DFT results

We ran r2SCAN meta-GGA on C15FeNTi15 in R-3m and found that its ΔHf is -0.93 eV per atom.
We ran r2SCAN+rVV10 on WMo2O7 in Pc and found that its ΔHf is -2.20 eV per atom.
We ran r2SCAN+rVV10 on AlMn4MoNbSn in P4/mmm and found that its ΔHf is -0.13 eV per atom.
We ran r2SCAN meta-GGA on YTa3N6 in P21/m and found that its ΔHf is -1.44 eV per atom.
When In2NiSb3 in P3 is calculated with r2SCAN+rVV10, the ΔHf is -0.16 eV per atom.
When InS2 in C2/m (non-spin-polarized) is calculated with r2SCAN+rVV10, the ΔHf is -0.57 eV per atom.
We ran r2SCAN meta-GGA on MgSc3Si in I4/mcm and found that its ΔHf is -0.32 eV per atom.
We ran r2SCAN+U on AlCoCrO4 in Imma and found that its ΔHf is -2.48 eV per atom.
When Ca3GaLaSb4 in C2/m is calculated with r2SCAN meta-GGA, the ΔHf is -1.06 eV per atom.
When Zn2GeO3 in P21/c is calculated with r2SCAN meta-GGA, the ΔHf is -1.52 eV per atom.
When YSc(BO3)2 in R-3 is calculated with r2SCAN meta-GGA, the ΔHf is -3.31 eV per atom.
We ran r2SCAN meta-GGA on Au7Pd4Y in P-1 and found that its ΔHf is -0.34 eV per atom.